First-principles data

| formula | case | theory | remark | EB(Ir 4f7/2) (EF = 0, calibrated to one experimental line) [eV] | Ir 4f7/2 BE shift from the substrate signal [eV] |
|---|---|---|---|---|---|
| adsorbate-free Ir (111) facet | surface Ir atom (bonded to 9 Ir, and to O of the adsorbate; 0.1 Å above the adsorbate-free surface's top heavy atom) beside reacted MoOCl4 (split into Cl3MoO (on Ir) and Cl (on Ir)), adsorbate coverage of 0.98 per nm² | RPBE ΔSCF on r2SCAN+rVV10 geometries | its lab check passed, but had no case like this; other products may be lower | 60.75 | -0.06 |